Computed values

## RuNb<sub>3</sub>Zr<sub>2</sub> [P6<sub>3</sub>/mmc]
r²SCAN results
absorption of a small sphere in water (400 to 700 nm): 12 μm²/μm³
absorption of a small sphere in water (700 to 1350 nm): 3.1 μm²/μm³